Calculated properties

At the r2SCAN level, Ca3Pd4Pb13 (Pm-3n) shows a cell volume per atom of 26.7 Å3/atom. According to r2SCAN, orthorhombic SrNb2O4 (Pmm2, orthorhombic) has a bulk modulus K of 160 GPa.